{"formula": "alpha-Al2O3", "sg": "R-3c", "case": "Cl on O's site next to La on Al's site, charge 0, spin 1/2, about C1 symmetry", "xc": "DD-PBE0 on HSE06 geometries", "remark": "this charge is never the stable one", "net unpaired spin on all aluminum atoms combined [electrons]": 0.28, "net unpaired spin on all chlorine atoms combined [electrons]": 0.06, "net unpaired spin on all lanthanum atoms combined [electrons]": 0.31, "net unpaired spin on all oxygen atoms combined [electrons]": 0.36}
{"formula": "wurtzite AlN", "sg": "P63mc", "case": "Mg on Al's site next to a vacancy of N, charge +1, spin 1/2, about Cs symmetry", "xc": "DD-PBE0 on HSE06 geometries", "net unpaired spin on all aluminum atoms combined [electrons]": 0.57, "net unpaired spin on all magnesium atoms combined [electrons]": 0.15, "net unpaired spin on all nitrogen atoms combined [electrons]": 0.27}